First-principles data

SrAuF4 (space group I4/mcm), neutral Au-on-Sr antisite, 24-atom cell / r²SCAN / mean outward relaxation of the nearest neighbours around the defect: 0.042 angstrom / displacement d_max of the most displaced host atom: 0.065 angstrom
Nb4W3C3N4 (space group P3m1) / HSEsol / density of states N(E) averaged over approximately EF ± 0.4 eV: 0.147 states/eV per atom
Sr2OPo (100) (space group P4/nmm), 9.6 Å thick film / rev-vdW-DF2 (remark: doubtful: it includes the strain energy of another functional's geometry) / specific surface energy: 0.7 J/m²
double perovskite MgLa2ZrO6 (010), 5.8 Å thick film / r²SCAN+D3(BJ) / calculated minimum direct band gap: 3.801 eV
Cs4Au2AsP (space group Amm2) / r²SCAN / mean atomic volume: 36 A^3/atom
BiF3 (space group P-3c1), (0001) surface, 10.7 Å film / LDA / ionization potential: 8.7 eV
Nb4Ga2BC (space group P-31m) / optB88-vdW / density of states N(E) averaged over approximately EF ± 0.4 eV: 0.380 states/eV per atom
aluminum vanadate (AlVO4) (space group C2/m), (001)-oriented surface, 6.0 Å thick film / BEEF-vdW / ionization potential: 7.3 eV
α-boron (space group R-3m), substitutional chromium (Cr_B) (7-fold site), substituted fraction x = 1/48 / r²SCAN / energy of substitution: 1.6 eV
Ag8Ge (100) (space group I4/mmm), 4.3 Å thick film / HSE / calculated band gap: 0.0 eV
MnPd4 (110) (space group I4/m), 12.9 Å thick film / PET-OMat-S (machine-learned potential) (remark: not the ground state) / specific surface energy: 1.8 J/m²
La2Ag3InAl4 (space group P-4m2), cadmium-for-silver substitution (Cd_Ag) (5-fold site), substituted fraction x = 1/12 / r²SCAN / density of states N(E) averaged over approximately EF ± 0.4 eV: 0.414 states/eV per atom
V2W2CN3 (space group Fmm2), neutral vacancy on the tungsten sublattice (v_W), 24-atom supercell, elemental reference states / HSE (remark: doubtful: it includes the strain energy of another functional's geometry) / formation enthalpy: 2.5 eV
Ti8Ni2CuAg (space group I4/mmm) / GGA-PBEsol / density of states N(E) averaged over approximately EF ± 0.4 eV: 0.751 states/eV per atom / modulus of rigidity (Hill average): 58.76 GPa / modulus of elasticity (Hill average): 154.9 GPa / highest phonon frequency at q = 0 for the cell used in the calculation: 317.0 1/cm / E_mix (ref. Ti4NiCu and Ti4NiAg, both P4/mmm): 12.08 meV per atom / Poisson's ratio (Voigt–Reuss–Hill average): 0.318
FePt2Ga (space group I4/mmm) / r²SCAN / polycrystalline longitudinal elastic wave velocity vl: 4.485 km/s / speed of sound (shear waves, polycrystal): 2.152 km/s / θD from elastic constants: 297.1 K
InAl3As4 (space group P3m1), silicon-for-indium substitution (Si_In), substituted fraction x = 1/4 / HSE / calculated widest DOS gap near the Fermi level EF: 1.443 eV / calculated HOMO-LUMO energy gap ΔEHL: 0.000 eV
Na4LiI5 (space group Immm), neutral vacancy on the iodine sublattice (V_I) (site 1 of 3), 50-atom host supercell / r²SCAN / net spin magnetisation per cell: 1 μ_B / highest spin magnetic moment among all atomic sites: 0.037 μ_B
TaNb3Ir8 (space group P1) / r²SCAN / density of states N(E) averaged over approximately EF ± 0.4 eV: 0.628 states/eV per atom / E_mix (ref. TaIr2 and NbIr2, both C2/m): 0.175 meV per atom
AuInTe2 (space group I-42m) / HSE / cell parameter a: 8.905 angstrom / b: 8.905 angstrom / c-axis length: 14.32 angstrom / density ρ: 6.634 g/cm³ / average nearest-neighbor distance ⟨dNN⟩: 2.649 angstrom / average bond length from Te to its 3 closest atoms: 2.760 angstrom
tribarium tungstate (Ba3WO6) (space group R-3) / GGA-PBEsol / modulus of rigidity (Hill average): 23.01 GPa / modulus of elasticity (Hill average): 63.56 GPa / C11: 131.1 GPa / C12: 67.99 GPa / C13: 72.50 GPa / C33: 114.9 GPa
In2Ga5P7 (space group Cm), Cd substituting for In (site 2 of 2), 1 in 4 / SevenNet-l3i5 (machine-learned potential) / energy of substitution: 0.5 eV
Y5Ta2O12 (space group C2/m) / MACE-MPA-0 (machine-learned potential) / mean atomic volume: 14 A^3/atom
La2Ir (10-10) (space group P-3m1), 7.3 Å thick film / vdW-DF / density of states N(E) averaged over approximately EF ± 0.2 eV: 1.164 states/eV per atom
MgScZr2C (space group P4/mmm), indium-for-magnesium substitution (In_Mg), substituted fraction x = 1/8 / r²SCAN / density of states N(E) averaged over approximately EF ± 0.4 eV: 0.524 states/eV per atom